Computed values

## AlNi4PSe4 (space group R-3m)
r2SCAN+rVV10 results
calculated density: 6.17 g/cm3
energy relative to competing phases: 131 meV/atom
E_coh: 4.22 eV/atom

## intermetallic NiPd2 (space group Immm), double counting: fixed, bands: pbesol, kelvin: 600
PBEsol+DMFT at 600 K with a fixed double counting, paramagnetic results
band gap of the paramagnetic state from DMFT: 0.0 eV
DMFT mass enhancement 1/Z: 1.90
DMFT Sommerfeld coefficient C_el/T per formula unit: 33.7 mJ/(mol K²)
largest long-lived local moment along one axis in paramagnetic DMFT: 0.70 μ_B
largest unscreened (instantaneous) local moment along one axis within DMFT: 1.07 μ_B

## YNb2Al4 (space group I4/mmm)
DFT-r2SCAN results
magnetization M: 0.00 μ_B/atom

## strontium ruthenium oxide (Sr2Ru2O7) (space group Ima2)
DFT-r2SCAN results
energy lowering from the most stable collinear to a spiral spin structure: 0.0 meV per magnetic atom
turn angle per unit length of the magnetic spiral: 0 ° per nm
deviation from collinearity of the nearest mutually rotated spins in the spin spiral: 0.00 deg
proportion of the spin-twist energy penalty cancelled by competing interactions: 45 %

## chromium oxide (Cr4O7) (space group P-1)
DFT-r2SCAN results
V/N: 9.7 Å³/atom

## barium yttrium phosphide (Ba3Y2P4) (space group C2/m)
DFT-r2SCAN results
theoretical bandgap energy: 0.00 eV

## strontium ruthenium telluride (SrRu2Te5) (space group Pmn21)
DFT-r2SCAN results
enthalpy of formation: -0.74 eV/atom

## lanthanum iron aluminum germanide (LaFeAlGe2) (space group P3m1)
DFT-r2SCAN results
calculated density: 5.61 g/cm3
energy relative to competing phases: 159 meV/atom
E_coh: 4.39 eV/atom
density of states at the Fermi energy: 0.34 per eV per atom

## RhZn3As3 (space group P1)
r2SCAN+rVV10 results
calculated density: 6.85 g/cm3
energy relative to competing phases: 78 meV/atom
E_coh: 3.14 eV/atom
density of states at the Fermi energy: 0.09 per eV per atom

## copper zinc oxide (CuZn9O10) (space group P1)
r2SCAN+U+rVV10 results
V/N: 11.7 Å³/atom

## Zn2Sn2As3P (space group Cc)
r2SCAN+rVV10 results
enthalpy of formation: -0.25 eV/atom

## thio-LISICON Li4GeS4
DFT-r2SCAN results
enthalpy of formation: -1.21 eV/atom

## Nb3HfTeS (space group P4mm)
DFT-r2SCAN results
magnetization M: 0.00 μ_B/atom

## Co2O5P (space group C2/c)
DFT-HSE06 results
theoretical bandgap energy: 2.33 eV

## yttrium ruthenium vanadium oxide (YRuVO6) (space group P-1)
DFT-r2SCAN results
magnetization M: 0.00 μ_B/atom

## scandium oxide (Sc3O5) (space group P-1)
DFT-r2SCAN results
theoretical bandgap energy: 0.91 eV

## nickel titanium nitride (NiTi7N8) (space group Fm-3m)
DFT-r2SCAN results
V/N: 9.4 Å³/atom

## ScMg2N2H (space group R3m)
DFT-r2SCAN results
K_0: 109 GPa

## HfAg2SiO5 (space group Pm)
DFT-r2SCAN results
V/N: 13.2 Å³/atom

## rock-salt TiN (space group Fm-3m)
the RPA on formation and cohesion (on r2SCAN's orbitals) results
cohesive energy in the random-phase approximation: 6.45 eV/atom
expt.: cohesive energy = 6.7 eV per atom (rock-salt)

## Be3SiB2 (space group Pn-3m)
SCAN results
enthalpy of formation: -0.01 eV/atom

## Mo16Ti4AlSe12S20 (space group P-43m)
DFT-r2SCAN results
remark: the magnetic order is undecided
magnetization M: 0.06 μ_B/atom

## intermetallic Sr2RhCu2 (space group Immm), (001) facet
DFT-r2SCAN results
γ_surf: 0.51 J/m^2

## aluminum tin nitride (Al2Sn3N4) (space group R3m)
r2SCAN+rVV10 results
enthalpy of formation: -0.67 eV/atom

## BeCu2SiTe4 (space group I-42m)
AFQMC on cohesion (with the RPA's size correction) results
atomisation energy per atom calculated with AFQMC: 3.36 eV/atom
proportion of the cohesion energy arising from correlation effects: 51 %

## intermetallic CaLaNi4Pt6 (space group P6/mmm)
DFT-r2SCAN results
magnetization M: 0.00 μ_B/atom

## hexagonal Co2Ge (space group P63/mmc), double counting: fixed, bands: r2scan, kelvin: 600
r2SCAN+DMFT at 600 K with a fixed double counting, paramagnetic results
band gap of the paramagnetic state from DMFT: 0.0 eV
largest long-lived local moment along one axis in paramagnetic DMFT: 0.40 μ_B
largest unscreened (instantaneous) local moment along one axis within DMFT: 1.46 μ_B
expt.: Co2Ge (hexagonal, P63/mmc): band gap = 0 eV (metallic, no gap)

## Re3Ti5Sr6Ba2O24 (space group R-3)
r2SCAN+U results
remark: the magnetic order is undecided
magnetization M: 0.07 μ_B/atom

## IrNiBaRbO6 (space group R-3m), (10-11) facet
DFT-r2SCAN results
remark: may be polar
γ_surf: 0.66 J/m^2

## rubidium barium calcium iodide (Rb6Ba2CaI12) (space group R-3)
DFT-r2SCAN results
enthalpy of formation: -1.83 eV/atom

## Ga3C (space group C2)
PET-MAD, harmonic, on a structure that the potential relaxed and DFT didn't results
wavenumber of the lowest-lying q = 0 optical phonon computed with an ML potential (negative for an unstable mode): -18 cm⁻¹
highest Γ-point phonon frequency without LO-TO splitting (machine-learning potential): 1494 cm⁻¹
lowest cell-doubling zone-boundary phonon frequency (MLIP, imaginary modes shown as negative): -17 cm⁻¹
MLIP maximum phonon frequency: 1521 cm⁻¹

## ruthenium oxide (Ru2O5) (space group Pnma)
DFT-r2SCAN results
magnetization M: 0.00 μ_B/atom